DFT results

AlBO3 (space group C2/c, #15) | r2SCAN meta-GGA | magnetic moment 0.00 μB/atom
Hf3S5 (space group P21) | r2SCAN+rVV10 | ΔE_f -1.79 eV/atom
NbFe2Au7 (space group P4/mmm, #123) | r2SCAN meta-GGA (remark: the magnetic order is undecided) | magnetic moment 0.66 μB/atom
SbAsS3 (space group Pnma, #62) | HSE06 hybrid DFT | theoretical smallest direct gap 2.02 eV
La3CoC3 (space group P4/mmm, #123), (102) slab, spin-restricted | DFT (PBEsol) | WF 2.85 eV
BiHfTaO6 (space group Pna2_1, #33), (010) slab | r2SCAN meta-GGA (remark: perhaps lowered by a distortion) | surface energy 0.84 J m⁻²
MgVCrCuZnSn (space group P4/mmm, #123) | r2SCAN meta-GGA | maximum local magnetic moment 2.28 μB | saturation magnetization 0.00 T | abs(P(E_F)) 0.00 %
Lu2NiO5 (space group Cmcm, #63) | r2SCAN+U | ρ 8.18 g/cc | energy above the convex hull of competing phases 164 meV atom⁻¹
ZnCo4Fe6GeO16 (space group Cm, #8), transition: Curie | r2SCAN+U fit to orders | T_C^MFA (total-energy mapping) 332 K | Curie-Weiss temperature from energy mapping -184 K | magnon bandwidth from energy mapping 104 meV | spin-wave stiffness D from energy mapping 78 meV Å²
CaPb2SnTe4 (space group P4/mmm) | r2SCAN+rVV10 | ρ 6.78 g/cc | energy above the convex hull of competing phases 10 meV atom⁻¹ | E_coh per atom 3.53 eV/atom
Mn4Fe5 (space group I4/mmm, #139) | r2SCAN meta-GGA | ΔE_f 0.12 eV/atom
Ta2MoC2 (space group P4/nmm, #129), compare: mixture | BEEF-vdW | BEEF-vdW formation energy -0.501 eV/atom | formation energy uncertainty from the BEEF-vdW ensemble 0.161 eV/atom | uncertainty in the energy above the competing-phase mixture 9 meV atom⁻¹ | proportion of ensemble members predicting it to be more stable than the competing-phase mixture 100 %